Task: estimate the DD-PBE0 result for interstitial O in amorphous In-Ga-Zn oxide (In:Ga:Zn = 10:1:1) (at a site where it rests at charge 0 as a peroxide ion, with O bonded to Ga at 1.86 Å, In at 2.40 Å, and O bonded to Zn at 2.19 Å, In at 2.20 Å, In at 2.22 Å, Fermi level at the conduction band minimum, against ½O2) (remark: a learned potential made the glass; not checked against measurements, and a related check on crystals missed; one site in one model).
Answer: defect formation energy E^f[X^q] for q = 0 1.00 eV and defect formation energy E^f[X^q] for q = -2 -1.44 eV

Q: What does DFT-LDA give for anatase TiO2 with 1 Gd for Ti and 1 interstitial H in 8 formula units (lowest arrangement found, stress-free, space group P1, the ideal anatase cell's axes a ≤ b) (remark: not checked against measurements; the cell is polar, so this may be a frozen ferroelectric's response; includes local shifts around the defects)?
A: The polarization estimated from nominal ionic charges is 6.3 μC/cm².

Q: What does r2SCAN ΔSCF on r2SCAN+rVV10 geometries give for a surface Mo atom (bonded to O and 10 Mo, and to C of the adsorbate; 1.1 Å below the adsorbate-free surface's top heavy atom) beside intact adsorbed MeCHO on Mo(110)-(2×1)-O (θ = 1/2, 3-fold hollow sites) (surface concentration Γ = 0.89 nm⁻²)?
A: The Mo 3d5/2 binding energy (referenced to the Fermi level, calibrated to one measured line) is 228.16 eV, the Mo 3d5/2 binding energy shift relative to the substrate peak is 0.26 eV, the initial-state component of the Mo 3d5/2 binding energy shift with respect to the substrate line is 0.38 eV and the core-hole screening contribution to the Mo 3d5/2 BE shift relative to the substrate signal is -0.12 eV.

Q: What does HSE06 on r2SCAN geometries give for an O atom (bonded to 1 In and 2 Ga; 2.66 Å from the defect) at interstitial H (charge +1; as a hydroxyl; nearest metals In at 2.3 Å, Ga at 2.6 Å, In at 2.6 Å, In at 2.7 Å and Ga at 2.9 Å) in amorphous In-Ga-Zn-O (In:Ga:Zn = 2:2:1) (remark: such values missed their lab check; a learned potential made the glass)?
A: The ¹⁷O quadrupolar coupling constant C_Q is 5.23 MHz.

Task: estimate the HSE06 on r2SCAN geometries result for the ISF lying in the (111) plane of indium monophosphide (F-43m) (2% biaxial compressive strain in the plane, periodic repeat of 48 Å) (remark: not checked against measurements; a shift away from the gap comes only from the repetition).
Answer: computed band-gap shrinkage -0.002 eV, valence band edge shift with respect to the perfect crystal 0.009 eV and E_CBM − E_CBM(perfect crystal) 0.010 eV

Task: estimate the optB86b-vdW on r2SCAN geometries result for La diffusion via vacancies in scandium trialuminide (Pm-3m) (replacing aluminum, paired with a vacancy on the Al sublattice, rich limits from elemental solids or vacancy formation energy falling to zero, secondary compounds ignored) (remark: the same calculation in r2SCAN missed its lab check; diffusion in real samples may be far faster).
Answer: E_a for diffusion, equilibrium c_v, Al-rich 2.18 eV and E_a for diffusion, equilibrium c_v, Sc-rich 1.54 eV

Q: What does r2SCAN+rVV10 give for HNEt2 adsorbed on α-cristobalite SiO2(101) with 2.4 OSiMe3 and 2.4 OH per nm² (coverage 0.61 per nm², intact) (remark: distant slab atoms move, so it may depend on the cell's size; one of several forms of this termination)?
A: The adsorption-induced deformation energy of the surface is 0.35 eV, the E_def(adsorbate) is 0.02 eV, the adsorbate-surface interaction energy relative to the deformed fragments is -1.20 eV and the change in nonlocal dispersion energy on adsorption is -0.51 eV.

Q: What does rev-vdW-DF2 give for SiI2OC(CH3)(CHC(CH3)(O)) adsorbed on Si-terminated NiSi2(111)?
A: The d_max(Si-I) within the adsorbate is 2.52 Å.

Task: estimate the r²SCAN result for an In atom (bonded to 6 O at 2.06 to 2.24 Å) in a-InGaZnO4 (cooling rate 3 K/ps) (pristine structure from quench run 1) (remark: such values missed their lab check, which had only other elements; a learned potential made the glass).
Answer: ¹¹⁵In quadrupolar coupling constant C_Q -191 MHz and asymmetry parameter η of the electric field gradient tensor 0.56

Q: What does ωB97M-V/C-PCM//B3LYP-D4 give for Si-Si bond cleavage in SiH(OSiH3)2-SiH3 (a cluster model of the native oxide on silicon) by HF2⁻ in aqueous solution (associative pathway, 3 additional explicit waters, etchant concentration 1 mol/L) (remark: this method missed its lab check; rough, as its top isn't a saddle)?
A: The effective activation Gibbs energy at 25 °C (maximum rise above the lowest preceding minimum, reactants included) is 62.3 kJ/mol and the log10 of the per-bond transition state theory rate in s⁻¹ at 25 °C in 1 M etchant is 1.9.

Task: estimate the RPBE//rev-vdW-DF2 result for the reaction SiH3N(CH3)2* → N(CH3)2* + SiH3* on Si-terminated TiSi(210) (axes b < c < a).
Answer: E_TS − E_IS, with the adsorbed reactant as initial state 0.58 eV and transition-state level on the energy profile, with the gas-phase reactant as zero 0.16 eV

Q: What does rev-vdW-DF2//r2SCAN+rVV10 give for the reaction GeH4(g) → GeH3* + H* (dissociative adsorption) at neighbouring atoms of two dimers in one row (bare Ge and bare Ge) on clean (001) surface of germanium with 2×1 periodicity (2.56 nm² surface cell) (remark: not checked against measurements)?
A: The ΔE_ads before reaction (negative if bound) is -0.31 eV and the ΔE_rxn from the separated reactants to the product is -1.12 eV.

Task: estimate the G₀W₀@r2SCAN + r2SCAN relaxation energies result for substitutional W on the Ga site (W_Ga) in CuAu-ordered Ga0.5Al0.5As (atomically ordered alloy) (remark: spin-orbit coupling matters here, and is left out; less sure for a partly filled d or f shell; not converged with the cell's size; not checked against measurements).
Answer: E(0/-) - E_VBM 1.85 eV

Q: What does r²SCAN give for an O atom (bonded to 2 In and 2 Zn; 2.65 Å from the defect) at an O vacancy (charge +2; the missing O was bonded to 1 In, 1 Ga and 2 Zn; nearest metals Zn at 2.1 Å, Zn at 2.2 Å, In at 2.4 Å, Ga at 2.5 Å and In at 3.0 Å) in amorphous In-Ga-Zn-O (In:Ga:Zn = 2:1:3) (remark: not checked against measurements; a learned potential made the glass; without the cell's charged background, about 0.2 eV higher per unit of positive charge; with the core hole its sign may differ)?
A: The initial-state O 1s core-level shift (CLS) from the mean O binding energy in the defect-free film is -0.21 eV and the initial-state chemical shift of the O 1s XPS binding energy from the same atom's defect-free value is 0.27 eV.

Task: estimate the r2SCAN+rVV10 result for BaSnO3 in its perovskite form (R-3m film in (111) orientation, strained +2% along both in-plane directions, a ≤ b ≤ c in the pseudocubic basis) (remark: not checked against measurements; functionals give different space groups).
Answer: length of lattice vector a 4.161 Å, unit cell parameter b 4.161 Å, unit-cell edge length c 4.161 Å, cell volume divided by the number of formula units 71.99 Å³, average bond angle at anions shared by neighboring octahedra 180.0 deg and maximum absolute deviation of the lattice angles α, β, γ from 90° 1.2 deg

Task: estimate the transition-state theory with Eckart tunneling on ωB97M-V//ωB97X-D3(BJ) result for the TiCl3 + SiCl4 abstraction channel of the gas-phase TiCl4 + SiCl3 reaction (remark: not checked against measurements; overstated, as the saddle lies below the reactants).
Answer: decadic logarithm of the fraction of reactive collisions in the infinite-pressure limit at 100 °C -5.0, decadic logarithm of the fraction of reactive collisions in the infinite-pressure limit at 200 °C -5.2, decadic logarithm of the fraction of reactive collisions in the infinite-pressure limit at 300 °C -5.3 and decadic logarithm of the fraction of reactive collisions in the infinite-pressure limit at 400 °C -5.4

Q: What does B3LYP-D4/C-PCM give for the second intermediate in the aqueous cleavage of the Si-O bond of SiF3-OAs(OH)2 (a cluster model of arsenic-doped oxide) by H3PO4 (3 further explicit waters, etchant at 1 mol/L, associative path; at this point: adduct)?
A: The Si-O bond distance (bond to the leaving group) is 1.716 Å.

Q: What does a mean-field microkinetic model on rev-vdW-DF2 (worse than guessing on published processes) give for thermal ALD of Ir on Ir(111) using Ir(EtCp)(CHD) and O2 (doses: 10 Pa for 2 s then 100 Pa for 10 s, with 5 s purges, chd: 1,3-cyclohexadiene) (remark: this model missed its lab check; the model has no sink for the precursor's carbon, so any that stays limits growth; no sign that the precursor is stable; rests on which adsorbates are assumed to crowd each other; the precursor may go on decomposing, so the real window may end far lower; the film may be impure; near this end, the outcome rests on a by-product's vapour pressure, which is very unsure; near this end, etching may be this functional's error)?
A: The upper temperature limit of the ALD window (scanned from 50 to 400 °C) is 350 °C.

Task: estimate the ωB97M-V//ωB97X-D3(BJ) result for the gas-phase dissociation SiMe(NHMe)⁺ → SiMe + NHMe⁺ (rearranged) (remark: not checked against measurements).
Answer: dissociation energy D_0 2.51 eV

Q: What does harmonic transition-state theory on rev-vdW-DF2 give for the reaction Cu(dmap)* → Cu(CH3N(CH3)CH2C(CH3)O)* + H* on Al-terminated θ-CuAl2(001) (dmap: 1-dimethylamino-2-propoxide) (remark: this method missed its lab check on barriers; the barrier may be too low, as DFT didn't follow the whole path)?
A: The log10 of the forward rate constant in s⁻¹ at 200 °C is -2.0, the log10 of the forward rate constant in s⁻¹ at 300 °C is 0.8, the log10 of the forward rate constant in s⁻¹ at 400 °C is 2.7 and the log10 of the reverse rate coefficient in s⁻¹ per surface site at 300 °C, for unit coverages of the reacting species is 4.1.

Task: estimate the r2SCAN+rVV10 result for wurtzite ZnO alloyed with Mg at 66.7% of the cation sites ((0001) film, equibiaxial strain +1%, one SQS realization, cell contents Mg32Zn16O48) (remark: not checked against measurements).
Answer: piezoelectric coupling coefficient k_t^2 28.7 %

Q: What does B2GP-PLYP-D3(BJ)//ωB97X-D3(BJ) give for the gas-phase dissociative ionization e⁻ + SiEtF2 → SiEtF + F⁺ + 2 e⁻ (remark: not checked against measurements)?
A: The thermodynamic threshold energy at 0 K is 22.60 eV.

Q: What does transition-state theory on rev-vdW-DF2//r2SCAN+rVV10 give for the reaction aniline → C6H6N* + H* (by C-H scission) on clean Ru(0001) (supercell area 1.01 nm², p_gas = 10 Pa) (remark: this method missed its lab check on sticking probabilities)?
A: The log10 of the forward rate constant from the adsorbed state (s⁻¹) at 250 °C is 5.7.

Q: What does rev-vdW-DF2//r2SCAN+rVV10 give for the reaction SiH2Cl2(g) → SiHCl2* + H* (dissociative adsorption) at two neighbouring top atoms (bare Si and bare Si) on H/Si(111) surface, H-covered everywhere but the reaction site (1.15 nm² surface cell) (remark: r2SCAN+rVV10 missed its lab check on barriers)?
A: The surface reaction barrier from the adsorbed reactant, E_act is -0.04 eV, the E_TS relative to separated reactants is -0.39 eV, the reverse activation barrier E_a(rev) is 2.20 eV and the E_a,overall (largest energy increase from any state to a later one) is 0.00 eV.